Simulation summary

PBEsol gives chalcopyrite AgGaSe2 in No. 122 a lowest q = 0 optical phonon frequency ν_opt (minus sign if imaginary) of 24.65 cm⁻¹.
PBE gives ordered Ta0.5Nb0.5N in No. 187 (+3% biaxial strain in the (11-20) plane, other dimensions held) a lowest q = 0 optical phonon frequency ν_opt (minus sign if imaginary) of 117.6 cm⁻¹.
MACE-MPA-0 (machine-learned potential) predicts that PtPd2Co3Si3 in No. 38 has a lowest q = 0 optical phonon frequency ν_opt (minus sign if imaginary) of 74.39 cm⁻¹.
PET-OMat-S (machine-learned potential) gives LaTaO4 in No. 13 (-0.5% uniaxial strain along [001]) a lowest q = 0 optical phonon frequency ν_opt (minus sign if imaginary) of 96.30 cm⁻¹.
PBE predicts that MoIrSi in No. 216 (on the lattice of MoCoSi) has a lowest q = 0 optical phonon frequency ν_opt (minus sign if imaginary) of 320.1 cm⁻¹.
Tersoff (force field) predicts that SiO2 in P6322 (at 6 GPa) has a lowest q = 0 optical phonon frequency ν_opt (minus sign if imaginary) of -223.5 cm⁻¹.
MACE-MPA-0 (machine-learned potential) gives TiSiC2 in No. 115 a lowest q = 0 optical phonon frequency ν_opt (minus sign if imaginary) of 186.5 cm⁻¹.
PET-OMat-S (machine-learned potential) gives ordered SnS0.4Se0.4Te0.2 in No. 166 a lowest q = 0 optical phonon frequency ν_opt (minus sign if imaginary) of -48.64 cm⁻¹.
MACE-MPA-0 (machine-learned potential) gives CoPd2Ni3 in C2 a lowest q = 0 optical phonon frequency ν_opt (minus sign if imaginary) of 65.13 cm⁻¹.
MACE-MPA-0 (machine-learned potential) gives Hf2ZrSnO8 in No. 25 a lowest q = 0 optical phonon frequency ν_opt (minus sign if imaginary) of -84.31 cm⁻¹.
PBE predicts that ordered Zr0.5Hf0.5O2 in No. 115 (remark: doubtful) has a lowest q = 0 optical phonon frequency ν_opt (minus sign if imaginary) of 54.32 cm⁻¹.
PET-MAD-S 1.6+D3(BJ) (machine-learned potential) predicts that KNbO3 in No. 221 (+3% biaxial strain in the (001) plane, other dimensions held) has a lowest q = 0 optical phonon frequency ν_opt (minus sign if imaginary) of -311.5 cm⁻¹.